First-principles data

Crystal; Space group; Case; Functional; Remark; Result
(100) tetragonal AgZn2GaS4 surface; I-42m; thickness t = 8.2 Å; HSE06; -; calculated energy band gap 2.45 eV
orthorhombic CsK2I2Br; Cmmm; -; HSEsol; -; "Γ-point frequency of the computational cell's topmost phonon branch 123.0 cm-1; mixing enthalpy with respect to I4/mmm CsK2Br3 and I4/mmm CsK2I3 19.07 meV/atom"
monoclinic PdSnSe3; C2/m; neutral missing palladium atom, 30 atoms/cell; HSE06; -; "calculated E_LUMO − E_HOMO 0.624 eV; net spin magnetisation per cell 2 Bohr magnetons; largest on-site spin moment 0.290 Bohr magnetons"
(11-20) rhombohedral Ti2RhC surface; R-3m; thickness t = 5.9 Å; AM05; -; vacuum work function 3.08 eV
MgHgZn4S6; P3m1; neutral Hg-on-Zn antisite (site 1 of 4), 36-atom cell, from the pure elements; AM05; doubtful: it includes the strain energy of another functional's geometry; formation enthalpy 0.95 eV
Hf3NbN4; C2/c; -; PBEsol; -; ΔE_f -1.81 eV per atom
La4N2O3; C2/m; -; EV93; -; calculated minimum direct energy gap 2.196 eV
Y3Ru2Au; P4/mmm; (110) surface, 4.8 Å film; HISS; doubtful; near-Fermi-level density of states (DOS, window half-width ≈ 0.2 eV) 0.486 states/eV per atom
Ag2HgBr4; I-4; -; HSE06; -; calculated energy band gap 2.51 eV
(010) monoclinic Y6CSe3S2 surface; C2/m; thickness t = 11.6 Å; LDA; -; vacuum work function 3.21 eV
AgFeO2; -; (001) film, about 10 Å thick (on the ordered crystal's own axes), with Na for the outermost Ag; HSE06; doubtful: the run may have ended in a false, metastable or unconverged electronic or spin state; ionization energy 4.48 eV
NiGaF6; R-3; (10-10) surface, 7.1 Å film; HSE06; -; total magnetic moment per atom 0.23 Bohr magnetons per atom
Al4In2N5As; P1; -; HSE12; -; calculated energy band gap 2.40 eV
(11-20) hexagonal Ba2Ag2AsSb surface; P-6m2; thickness t = 4.7 Å; HSE06; -; E_vac − E_CBM 2.44 eV
RuRhCoAl3; P3m1; (11-20) surface, 4.1 Å film; PBEsol; -; γ_surf 2.52 J/m2
InGeS3; -; neutral germanium-on-sulfur antisite defect (site 3 of 3) in a sheet, 30 atoms/cell; HSE06; doubtful; ionization energy 5.70 eV
(110) tetragonal GaSn2Sb surface; I-42d; thickness t = 11.2 Å; r2SCAN; -; vacuum work function 4.28 eV
orthorhombic Ti3InO; Cmcm; -; HSEsol; -; near-Fermi-level density of states (DOS, window half-width ≈ 0.4 eV) 0.407 states/eV per atom
(110) cubic cesium sodium iron chloride surface; -; thickness t = 7.3 Å; r2SCAN; -; ionization energy 6.71 eV
trigonal Hf2S3Se; P3m1; arsenic substituting for sulfur (site 1 of 3), 1 in every 12 substituted; PET-OMat-S+D3(BJ) (machine-learned potential); -; energy of substitution 2.86 eV
rhombohedral Hf2InC (hafnium indium carbide); R3m; niobium substituting for hafnium (site 1 of 2), 1 in every 14 substituted; HSE06; -; near-Fermi-level density of states (DOS, window half-width ≈ 0.4 eV) 0.245 states/eV per atom
orthorhombic SiBi3S6; Cmc21; antimony substituting for silicon, 1 in every 4 substituted; rVV10; -; near-Fermi-level density of states (DOS, window half-width ≈ 0.4 eV) 0.133 states/eV per atom
Ca2Pb2Te3S; I4/mmm; -; HSE06; -; calculated energy band gap 1.39 eV
monoclinic Ba2CaLa3Ge3Sn3; C2; -; r²SCAN+D3(BJ); -; "near-Fermi-level density of states (DOS, window half-width ≈ 0.4 eV) 0.664 states/eV per atom; mixing enthalpy with respect to Amm2 CaLaGeSn and Amm2 BaLaGeSn 13.80 meV/atom"
tetragonal Fe2Co3Pt5; P4/mmm; -; PBEsol; -; "transverse wave speed c_T in a polycrystalline solid 2.719 km s⁻¹; Debye temperature (elastic) 382.6 K"
monoclinic Mg5Ag6Cd; C2/m; -; r2SCAN; doubtful; near-Fermi-level density of states (DOS, window half-width ≈ 0.4 eV) 0.253 states/eV per atom
rhombohedral Ta3V3Si2; R32; -; PET-OMat-S (machine-learned potential); -; cell volume per atom 15.0 Å3/atom
monoclinic BaAgF6; C2/m; -; SG4; -; near-Fermi-level density of states (DOS, window half-width ≈ 0.4 eV) 0.433 states/eV per atom
(010) orthorhombic CoPTe surface; Pca21; thickness t = 17.4 Å; TM; doubtful: it includes the strain energy of another functional's geometry; γ_surf 0.97 J/m2
orthorhombic LiUFe4P4; Cmmm; -; LDA; doubtful: it includes the strain energy of another functional's geometry; ΔE_f -0.86 eV per atom
Co4Pt3Ni; Immm; (010) surface, 3.7 Å film; r2SCAN; -; calculated energy band gap 0.00 eV
trigonal Ba3ScBi2O9; P-3m1; germanium substituting for bismuth, 1 in every 4 substituted; SCAN; -; near-Fermi-level density of states (DOS, window half-width ≈ 0.4 eV) 0.073 states/eV per atom